Mo→Al substitution (Mo in place of Al) at the Σ3 (111)[1-10] symmetric tilt GB in CsCl-structure RuAl, one solute atom per 0.62 nm² | r²SCAN (remark: not checked against measurements) | segregation energy at the most stable site, relative to a substitutional site in bulk RuAl (negative = favorable segregation): 0.51 eV